First-principles data

| formula | symmetry | functional | remark | result | observed |
|---|---|---|---|---|---|
| Zn3CoAl8O16 | P-4m2 | r2SCAN+U | - | slope of E_g versus pressure 25.9 meV/GPa; computed band gap volume deformation potential -5.51 eV; volume dependence of the magnetic moment, ∂ln m/∂ln V 0.02; bulk modulus −V(∂P/∂V) 213 GPa | - |
| K2Mo2O5(C2O4)2·2H2O | P2_1/c | r2SCAN+U+rVV10 | - | slope of E_g versus pressure 16.7 meV/GPa; computed band gap volume deformation potential -0.39 eV; computed a_V (lowest direct gap) -0.46 eV; bulk modulus −V(∂P/∂V) 23.7 GPa | - |
| IrS2 | Pnma | r2SCAN | - | slope of E_g versus pressure 11.3 meV/GPa; computed band gap volume deformation potential -1.54 eV; computed a_V (lowest direct gap) -1.59 eV; bulk modulus −V(∂P/∂V) 137 GPa | - |
| CaSrTe2 | R-3m | r2SCAN+rVV10 | - | slope of E_g versus pressure -68.0 meV/GPa; computed band gap volume deformation potential 2.66 eV; computed a_V (lowest direct gap) 1.62 eV; bulk modulus −V(∂P/∂V) 39.1 GPa | - |
| NiSi64 | P-43m | r2SCAN | - | slope of E_g versus pressure -6.7 meV/GPa; computed band gap volume deformation potential 0.65 eV; bulk modulus −V(∂P/∂V) 98.0 GPa | - |
| V4KO8 | C2/m | r2SCAN+U | - | slope of E_g versus pressure -6.5 meV/GPa; computed band gap volume deformation potential 0.93 eV; computed a_V (lowest direct gap) 1.42 eV; volume dependence of the magnetic moment, ∂ln m/∂ln V 0.32; bulk modulus −V(∂P/∂V) 144 GPa | - |
| CuAu-ordered AlInAs2 | - | r2SCAN+rVV10 | - | slope of E_g versus pressure 96.5 meV/GPa; computed band gap volume deformation potential -6.62 eV; computed a_V (lowest direct gap) -6.62 eV; bulk modulus −V(∂P/∂V) 68.6 GPa | - |
| M-fergusonite TaDyO4 | - | r2SCAN | 4f levels left out | slope of E_g versus pressure 1.1 meV/GPa; computed band gap volume deformation potential -0.19 eV; computed a_V (lowest direct gap) 0.84 eV; bulk modulus −V(∂P/∂V) 167 GPa | - |
| VPO4·2H2O | P2_1/c | r2SCAN+U | - | slope of E_g versus pressure 14.7 meV/GPa; computed band gap volume deformation potential -1.02 eV; computed a_V (lowest direct gap) -0.78 eV; volume dependence of the magnetic moment, ∂ln m/∂ln V 0.05; bulk modulus −V(∂P/∂V) 69.3 GPa | - |
| ZrP2O6F2 | P-3m1 | r2SCAN+rVV10 | - | slope of E_g versus pressure -22.5 meV/GPa; computed band gap volume deformation potential 0.37 eV; computed a_V (lowest direct gap) 0.37 eV; bulk modulus −V(∂P/∂V) 16.3 GPa | - |
| anticotunnite Li2O | - | r2SCAN | - | slope of E_g versus pressure 127 meV/GPa; computed band gap volume deformation potential -10.1 eV; computed a_V (lowest direct gap) -10.1 eV; bulk modulus −V(∂P/∂V) 79.9 GPa | bulk modulus = 188 GPa (anti-cottunite) |
| In4SeS5 | Pmmn | r2SCAN+rVV10 | - | slope of E_g versus pressure 30.6 meV/GPa; computed band gap volume deformation potential -1.65 eV; computed a_V (lowest direct gap) -1.65 eV; bulk modulus −V(∂P/∂V) 54.1 GPa | - |
| C9H11NOS | P-1 | r2SCAN+rVV10 | - | slope of E_g versus pressure -134 meV/GPa; computed band gap volume deformation potential 1.43 eV; computed a_V (lowest direct gap) 1.12 eV; bulk modulus −V(∂P/∂V) 10.7 GPa | - |
| LaCaON | R3m | r2SCAN | - | slope of E_g versus pressure -19.9 meV/GPa; computed band gap volume deformation potential 2.19 eV; computed a_V (lowest direct gap) 1.86 eV; bulk modulus −V(∂P/∂V) 110 GPa | - |
| C8H8N4O2S | Cc | r2SCAN+rVV10 | - | slope of E_g versus pressure -236 meV/GPa; computed band gap volume deformation potential 1.64 eV; computed a_V (lowest direct gap) 1.72 eV; bulk modulus −V(∂P/∂V) 6.9 GPa | - |
| Ga2BaSiO6 | C2/c | r2SCAN | - | slope of E_g versus pressure 16.7 meV/GPa; computed band gap volume deformation potential -1.20 eV; computed a_V (lowest direct gap) -1.66 eV; bulk modulus −V(∂P/∂V) 71.9 GPa | - |
| MgZnTe2 | Pmc21 | r2SCAN+rVV10 | - | slope of E_g versus pressure 69.0 meV/GPa; computed band gap volume deformation potential -3.07 eV; computed a_V (lowest direct gap) -3.07 eV; bulk modulus −V(∂P/∂V) 44.4 GPa | - |
| Bi2MnSe4 | Fd-3m | r2SCAN+rVV10 | - | slope of E_g versus pressure 8.3 meV/GPa; computed band gap volume deformation potential -0.46 eV; computed a_V (lowest direct gap) -0.34 eV; volume dependence of the magnetic moment, ∂ln m/∂ln V 0.16; bulk modulus −V(∂P/∂V) 55.7 GPa | - |
| ScLiCs2I6 | P-3m1 | r2SCAN+rVV10 | - | slope of E_g versus pressure -77.3 meV/GPa; computed band gap volume deformation potential 1.10 eV; computed a_V (lowest direct gap) 1.10 eV; bulk modulus −V(∂P/∂V) 14.2 GPa | - |
| GaSb | R-3m | r2SCAN+rVV10 | - | slope of E_g versus pressure -0.1 meV/GPa; computed band gap volume deformation potential 0.01 eV; computed a_V (lowest direct gap) -7.02 eV; bulk modulus −V(∂P/∂V) 53.7 GPa | GaSb (F-43m): pressure slope of the gap = 145 meV/GPa (direct gap), bulk modulus = 56 GPa (polycrystal, 298 K) |
| ScFeAg2O4 | P-3m1 | r2SCAN+U | - | slope of E_g versus pressure -1.8 meV/GPa; computed band gap volume deformation potential 0.25 eV; computed a_V (lowest direct gap) 0.25 eV; volume dependence of the magnetic moment, ∂ln m/∂ln V 0.08; bulk modulus −V(∂P/∂V) 137 GPa | - |
| α-V2O5 | Pmmn | r2SCAN+rVV10 | - | slope of E_g versus pressure -91.4 meV/GPa; computed band gap volume deformation potential 4.40 eV; computed a_V (lowest direct gap) 2.40 eV; bulk modulus −V(∂P/∂V) 48.1 GPa | bulk modulus = 50 GPa |
| NbTi2O6 | P-31m | r2SCAN+U | - | slope of E_g versus pressure -6.8 meV/GPa; computed band gap volume deformation potential 1.62 eV; computed a_V (lowest direct gap) 1.47 eV; volume dependence of the magnetic moment, ∂ln m/∂ln V 0.60; bulk modulus −V(∂P/∂V) 239 GPa | - |
| nine-layer rhombohedral RuBaO3 | - | r2SCAN | - | slope of E_g versus pressure -13.4 meV/GPa; computed band gap volume deformation potential 1.53 eV; computed a_V (lowest direct gap) 0.57 eV; volume dependence of the magnetic moment, ∂ln m/∂ln V 1.22; bulk modulus −V(∂P/∂V) 114 GPa | - |
| Ir5Nb4Sb5 | I-4 | r2SCAN | - | slope of E_g versus pressure 1.0 meV/GPa; computed band gap volume deformation potential -0.17 eV; computed a_V (lowest direct gap) -0.08 eV; bulk modulus −V(∂P/∂V) 167 GPa | - |
| Ba3TeO6 | R-3 | r2SCAN | - | slope of E_g versus pressure 82.6 meV/GPa; computed band gap volume deformation potential -8.00 eV; computed a_V (lowest direct gap) -5.55 eV; bulk modulus −V(∂P/∂V) 96.8 GPa | - |
| BaSiB2Se6 | P1 | r2SCAN | - | slope of E_g versus pressure -66.1 meV/GPa; computed band gap volume deformation potential 2.71 eV; computed a_V (lowest direct gap) 2.67 eV; bulk modulus −V(∂P/∂V) 40.9 GPa | - |
| Cs3Cd2F7 | I4/mmm | r2SCAN | - | slope of E_g versus pressure 33.2 meV/GPa; computed band gap volume deformation potential -1.54 eV; computed a_V (lowest direct gap) -4.96 eV; bulk modulus −V(∂P/∂V) 46.4 GPa | - |
| RbMnF4·H2O | C2/c | r2SCAN+U | - | slope of E_g versus pressure -68.4 meV/GPa; computed band gap volume deformation potential 1.55 eV; volume dependence of the magnetic moment, ∂ln m/∂ln V 0.08; bulk modulus −V(∂P/∂V) 22.6 GPa | - |
| MgSrGe2O6 | C2/c | r2SCAN | - | slope of E_g versus pressure 49.6 meV/GPa; computed band gap volume deformation potential -5.26 eV; computed a_V (lowest direct gap) -4.83 eV; bulk modulus −V(∂P/∂V) 106 GPa | - |
| InK3F6 | Pn-3 | r2SCAN | - | slope of E_g versus pressure 71.8 meV/GPa; computed band gap volume deformation potential -2.81 eV; computed a_V (lowest direct gap) -3.73 eV; bulk modulus −V(∂P/∂V) 39.2 GPa | - |
| EuLiP4O12 | C2/c | r2SCAN | - | slope of E_g versus pressure 31.3 meV/GPa; computed band gap volume deformation potential -1.75 eV; computed a_V (lowest direct gap) -1.76 eV; volume dependence of the magnetic moment, ∂ln m/∂ln V 0.09; bulk modulus −V(∂P/∂V) 56.0 GPa | - |